DFT results

[rev-vdW-DF2] bare monoclinic ZrO2(001), ordered monolayer of the carboxylic acid C11H5F17O2 (R-COOH → RCOO* + H*, R = 1H,1H,2H,2H-perfluorodecyl, H* on a surface anion), 1.86 molecules per nm², 1 per cell (remark: not checked against measurements; the surface may rebuild to a lower form; includes a rearrangement of the surface): energy change per molecule on reaction of the gas with the uncoated surface (negative if energy is released) = -3.18 eV, grafting energy per unit area from the vapour onto the ungrafted surface (negative = favourable) = -5.9 eV/nm²
[BEEF-vdW on rev-vdW-DF2 geometries] adsorbate-free Ir(111) surface, ordered monolayer of the carboxylic acid C12H24O2 (R-COOH → RCOO* + ½ H2, R = undecyl), 4.49 molecules per nm², 2 per cell (remark: not checked against measurements; a thicker slab probably binds a little more strongly): energy change per molecule on reaction of the gas with the uncoated surface (negative if energy is released) = -1.14 eV
[BEEF-vdW on rev-vdW-DF2 geometries] adsorbate-free W(110) surface, ordered monolayer of the carboxylic acid C12H24O3 (R-COOH → RCOO* + ½ H2, R = 11-hydroxyundecyl), 4.72 molecules per nm², 1 per cell (remark: not checked against measurements; a carboxylate has bent over, and binds through its carbon too): energy change per molecule on reaction of the gas with the uncoated surface (negative if energy is released) = -2.41 eV
[r2SCAN+rVV10 on rev-vdW-DF2 geometries] adsorbate-free Rh(111) surface, ordered monolayer of the alkyne C14H26 (R-C≡CH → RCC* + ½ H2, R = dodecyl), 4.6 molecules per nm², 2 per cell (remark: not checked against measurements): energy change per molecule on reaction of the gas with the uncoated surface (negative if energy is released) = -3.19 eV, work function of the unfunctionalized surface = 5.25 eV
[optB88-vdW on rev-vdW-DF2 geometries] bare Ag(111), ordered monolayer of the carboxylic acid C7H5F9O2 (R-COOH → RCOO* + ½ H2, R = 1H,1H,2H,2H-perfluorohexyl), 3.47 molecules per nm², 1 per cell (remark: not checked against measurements): energy change per molecule on reaction of the gas with the uncoated surface (negative if energy is released) = -1.05 eV
[r2SCAN+rVV10 on rev-vdW-DF2 geometries] pristine (0001) surface of hexagonal La2O3, ordered monolayer of the carboxylic acid C13H26O2 (R-COOH → RCOO* + H*, R = dodecyl, H* on a surface anion), 3.74 molecules per nm², 2 per cell (remark: not checked against measurements; includes a rearrangement of the surface): energy change per molecule on reaction of the gas with the uncoated surface (negative if energy is released) = -3.13 eV
[rev-vdW-DF2] uncoated ZrN(100) substrate, ordered monolayer of the carboxylic acid C13H26O2 (R-COOH → RCOO* + ½ H2, R = dodecyl), 4.77 molecules per nm², 1 per cell (remark: not checked against measurements): energy change per molecule on reaction of the gas with the uncoated surface (negative if energy is released) = -3.83 eV, grafting energy per unit area from the vapour onto the ungrafted surface (negative = favourable) = -18.3 eV/nm², work function of the unfunctionalized surface = 2.73 eV
[BEEF-vdW on rev-vdW-DF2 geometries] uncoated AlN(10-10) substrate, ordered monolayer of the phosphonic acid C7H9O3P (R-PO(OH)2 → RPO3H* + H*, R = benzyl, H* on a surface anion), 2.59 molecules per nm², 2 per cell (remark: not checked against measurements; protons moved, so the layer isn't quite the equation's product): energy change per molecule on reaction of the gas with the uncoated surface (negative if energy is released) = -6.47 eV
[rev-vdW-DF2] adsorbate-free Mo(110) surface, ordered monolayer of the sulfonic acid C6H6O3S (R-SO3H → RSO3* + ½ H2, R = phenyl), 3.58 molecules per nm², 1 per cell (remark: not checked against measurements): energy change per molecule on reaction of the gas with the uncoated surface (negative if energy is released) = -2.74 eV, grafting energy per unit area from the vapour onto the ungrafted surface (negative = favourable) = -9.8 eV/nm², work function of the unfunctionalized surface = 4.85 eV
[BEEF-vdW on rev-vdW-DF2 geometries] adsorbate-free Co(0001) surface, ordered monolayer of the alkyne C20H38 (R-C≡CH → RCC* + ½ H2, R = octadecyl), 4.76 molecules per nm², 1 per cell (remark: not checked against measurements): energy change per molecule on reaction of the gas with the uncoated surface (negative if energy is released) = -2.49 eV, work function of the unfunctionalized surface = 5.14 eV
[optB88-vdW on rev-vdW-DF2 geometries] bare tetragonal SrTiO3(001), TiO2-ended, ordered monolayer of the carboxylic acid C11H5F17O2 (R-COOH → RCOO* + H*, R = 1H,1H,2H,2H-perfluorodecyl, H* on a surface anion), 2.2 molecules per nm², 2 per cell (remark: not checked against measurements): energy change per molecule on reaction of the gas with the uncoated surface (negative if energy is released) = -3.25 eV
[r2SCAN+rVV10 on rev-vdW-DF2 geometries] uncoated RuAl(110) substrate, ordered monolayer of the thiol C11H25NS (R-SH → RS* + ½ H2, R = 11-aminoundecyl), 5.32 molecules per nm², 2 per cell (remark: not checked against measurements; r2SCAN+rVV10's magnetism here may be an artefact): energy change per molecule on reaction of the gas with the uncoated surface (negative if energy is released) = -3.07 eV, work function of the unfunctionalized surface = 4.81 eV
[optB88-vdW on rev-vdW-DF2 geometries] Al2O3(0001) (α phase, clean surface), ordered monolayer of the phosphonic acid C11H26NO3P (R-PO(OH)2 → RPO3H* + H*, R = 11-aminoundecyl, H* on a surface anion), 5.11 molecules per nm², 1 per cell (remark: not checked against measurements; protons moved, so the layer isn't quite the equation's product; includes a rearrangement of the surface): energy change per molecule on reaction of the gas with the uncoated surface (negative if energy is released) = -4.90 eV
[rev-vdW-DF2] bare rutile SnO2(110), ordered monolayer of the carboxylic acid C12H24O2 (R-COOH → RCOO* + H*, R = undecyl, H* on a surface anion), 4.66 molecules per nm², 2 per cell (remark: not checked against measurements; sensitive to the slab's thickness; not every molecule is bonded to the surface; protons moved, so the layer isn't quite the equation's product): energy change per molecule on reaction of the gas with the uncoated surface (negative if energy is released) = -2.66 eV, grafting energy per unit area from the vapour onto the ungrafted surface (negative = favourable) = -12.4 eV/nm²
[BEEF-vdW on rev-vdW-DF2 geometries] adsorbate-free Pd(111) surface, ordered monolayer of the thiol C12H26S (R-SH → RS* + ½ H2, R = dodecyl), 4.36 molecules per nm², 2 per cell (remark: not checked against measurements; r2SCAN+rVV10's magnetism here may be an artefact): energy change per molecule on reaction of the gas with the uncoated surface (negative if energy is released) = -1.83 eV, work function of the unfunctionalized surface = 5.47 eV
[rev-vdW-DF2] bare Nb(110), ordered monolayer of the phosphonic acid C4H11O3P (R-PO(OH)2 → RPO3H* + ½ H2, R = butyl), 3.72 molecules per nm², 2 per cell (remark: not checked against measurements): energy change per molecule on reaction of the gas with the uncoated surface (negative if energy is released) = -3.35 eV, grafting energy per unit area from the vapour onto the ungrafted surface (negative = favourable) = -12.5 eV/nm², work function of the unfunctionalized surface = 4.70 eV